diamond-cubic Ge (Fd-3m), Al on Ge's site next to Bi on Ge's site, in its lowest form at each charge
functional: DD-r2SCAN
V_rel (q = 0): 18.0 Å^3
formation energy sensitivity to equibiaxial tensile strain in the (001) plane for the defect with charge 0, ∂E_form/∂ε: -108 meV/%
strain sensitivity of the defect formation energy under [110] uniaxial tensile stress, signed minimum over orientations (q = 0): -55 meV/%
strain derivative of the defect formation energy for uniaxial stress along [110] (tensile strain positive), charge state 0, maximum over defect orientations: -51 meV/%

wurtzite AlN (P63mc), Hf on Al's site next to Si on Al's site, in its lowest form at each charge
functional: DFT-HSE06
remark: not checked against measurements
V_rel (q = -1, E_F = VBM): 12.2 Å^3
relaxation volume for q = -1, E_F at the CBM: 5.2 Å^3
dΔE_f/dε for (001) in-plane biaxial strain (positive in tension), q = -1, ε_F = 0 at the VBM: -291 meV/%
strain derivative of the defect formation energy for uniaxial stress along [100] (tensile strain positive), charge state -1, E_F at the VBM, minimum over defect orientations: -111 meV/%
max ∂E_form/∂ε for [100] uniaxial stress, tension positive, maximum taken over orientations, charge state q = -1, ε_F = VBM: -99 meV/%

monoclinic gallium(III) oxide, Ir_{Ga}, charge-state-specific ground-state geometry
functional: DFT-HSE06
remark: not checked against measurements
V_rel (q = +2, E_F = VBM): 3.1 Å^3
relaxation volume for q = +2, E_F at the CBM: 17.9 Å^3

theta-aluminum oxide (C2/m), F_{O}-Mg_{Al} pair, charge-state-specific ground-state geometry
functional: HSEsol
remark: not checked against measurements
V_rel (q = +1, E_F = VBM): 6.5 Å^3
relaxation volume for q = +1, E_F at the CBM: 13.7 Å^3

rutile GeO2 (P42/mnm), S on O's site next to a vacancy of O, in the lowest form on its migration path
functional: DFT-PBEsol
remark: a rival form or path lies close; not checked against measurements
V_rel (q = +2, E_F = VBM): 14.8 Å^3
relaxation volume for q = +2, E_F at the CBM: 31.3 Å^3

gallium nitride, Ca_{Ga}-Si_{Ga} pair, charge-state-specific ground-state geometry
functional: DD-r2SCAN
remark: not checked against measurements
V_rel (q = 0): 5.4 Å^3
formation energy sensitivity to equibiaxial tensile strain in the (001) plane for the defect with charge 0, ∂E_form/∂ε: -165 meV/%
strain sensitivity of the defect formation energy under [100] uniaxial tensile stress, signed minimum over orientations (q = 0): -83 meV/%
strain derivative of the defect formation energy for uniaxial stress along [100] (tensile strain positive), charge state 0, maximum over defect orientations: -41 meV/%

hafnia (Pca21), La_{Hf}-Ta_{Hf} pair, charge-state-specific ground-state geometry
functional: DFT-r2SCAN
remark: not checked against measurements
V_rel (q = 0): 11.3 Å^3
formation energy sensitivity to equibiaxial tensile strain in the (001) plane for the defect with charge 0, ∂E_form/∂ε: -214 meV/%
strain coefficient of the formation energy for uniaxial stress along [100], tension positive, charge state q = 0: -67 meV/%

zinc-blende GaP (F-43m), Au on Ga's site, in its lowest form at each charge
functional: DFT-r2SCAN
remark: the spin is unsure; not checked against measurements
V_rel (q = 0): 2.6 Å^3
biaxial strain coefficient of the defect formation energy ((001) plane, tensile positive), lowest value over all orientations, charge state 0: -54 meV/%
biaxial strain coefficient of the defect formation energy ((001) plane, tensile positive), highest value over all orientations, charge state 0: 2 meV/%
strain sensitivity of the defect formation energy under [110] uniaxial tensile stress, signed minimum over orientations (q = 0): -65 meV/%
strain derivative of the defect formation energy for uniaxial stress along [110] (tensile strain positive), charge state 0, maximum over defect orientations: 12 meV/%

ZrSiO4 (I41/amd), N on O's site next to P on Si's site, in its lowest form at each charge
functional: DD-r2SCAN
remark: not checked against measurements
V_rel (q = -2, E_F = VBM): 8.2 Å^3
relaxation volume for q = -2, E_F at the CBM: -0.4 Å^3
dΔE_f/dε for (001) in-plane biaxial strain (positive in tension), q = -2, ε_F = 0 at the VBM: -40 meV/%
strain derivative of the defect formation energy for uniaxial stress along [100] (tensile strain positive), charge state -2, E_F at the VBM, minimum over defect orientations: -26 meV/%
max ∂E_form/∂ε for [100] uniaxial stress, tension positive, maximum taken over orientations, charge state q = -2, ε_F = VBM: -12 meV/%

zinc-blende GaAs (F-43m), Ga on As's site next to Zn on Ga's site, in its lowest form at each charge
functional: DFT-HSE06
remark: the spin is unsure
V_rel (q = +1, E_F = VBM): 10.9 Å^3
relaxation volume for q = +1, E_F at the CBM: 29.7 Å^3
dΔE_f/dε for (001) in-plane biaxial strain (positive in tension), q = +1, ε_F = 0 at the VBM: -56 meV/%
strain derivative of the defect formation energy for uniaxial stress along [110] (tensile strain positive), charge state +1, E_F at the VBM, minimum over defect orientations: -43 meV/%
max ∂E_form/∂ε for [110] uniaxial stress, tension positive, maximum taken over orientations, charge state q = +1, ε_F = VBM: -12 meV/%

alpha-beryllium oxide, Cl_{O}-V_{O} pair, most stable configuration on the diffusion path
functional: DFT-HSE06
remark: the pair may not be bound; a rival form or path lies close; not checked against measurements
V_rel (q = +3, E_F = VBM): 18.2 Å^3
relaxation volume for q = +3, E_F at the CBM: 42.2 Å^3

rhodium silicide (Pnma), one S atom captured by the Rh monovacancy, S coordinated by 4 Si and 1 Rh
functional: DFT-r2SCAN
remark: rough, from a coarse k-mesh
relaxation volume ΔV_rel: 7.0 Å^3

cubic boron arsenide (F-43m), Ni_{B}, charge-state-specific ground-state geometry
functional: DD-r2SCAN
remark: not checked against measurements
V_rel (q = -1, E_F = VBM): 10.8 Å^3
relaxation volume for q = -1, E_F at the CBM: 11.8 Å^3
lower bound over defect orientations of the formation energy change per unit tensile biaxial strain in the (001) plane, charge -1, Fermi level at VBM: -189 meV/%
max. slope of formation energy vs. (001) biaxial tensile strain across orientational variants of the defect, q = -1, E_F = VBM: -130 meV/%
strain derivative of the defect formation energy for uniaxial stress along [110] (tensile strain positive), charge state -1, E_F at the VBM, minimum over defect orientations: -141 meV/%
max ∂E_form/∂ε for [110] uniaxial stress, tension positive, maximum taken over orientations, charge state q = -1, ε_F = VBM: -45 meV/%

HfZrO4 (Pc), C on O's site next to Ta on Hf's site, an ordered alloy, in its lowest form at each charge
functional: DFT-r2SCAN
remark: not checked against measurements
V_rel (q = +3, E_F = VBM): 4.5 Å^3
relaxation volume for q = +3, E_F at the CBM: 10.8 Å^3
dΔE_f/dε for (001) in-plane biaxial strain (positive in tension), q = +3, ε_F = 0 at the VBM: -99 meV/%
linear coefficient of E_f(ε) for uniaxial stress in the [100] direction, ε > 0 in tension, charge state +3, ε_F at the VBM: -47 meV/%

4H-SiC (P63mc), Mg on Si's site next to P on C's site, in its lowest form at each charge
functional: DFT-HSE06
remark: not checked against measurements
V_rel (q = -1, E_F = VBM): 18.0 Å^3
relaxation volume for q = -1, E_F at the CBM: 17.6 Å^3
dΔE_f/dε for (001) in-plane biaxial strain (positive in tension), q = -1, ε_F = 0 at the VBM: -522 meV/%
linear coefficient of E_f(ε) for uniaxial stress in the [100] direction, ε > 0 in tension, charge state -1, ε_F at the VBM: -206 meV/%

indium phosphide, Si_{In}-H_{i} pair, charge-state-specific ground-state geometry
functional: DFT-HSE06
V_rel (q = 0): -13.5 Å^3
formation energy sensitivity to equibiaxial tensile strain in the (001) plane for the defect with charge 0, ∂E_form/∂ε: 54 meV/%
strain sensitivity of the defect formation energy under [110] uniaxial tensile stress, signed minimum over orientations (q = 0): 24 meV/%
strain derivative of the defect formation energy for uniaxial stress along [110] (tensile strain positive), charge state 0, maximum over defect orientations: 30 meV/%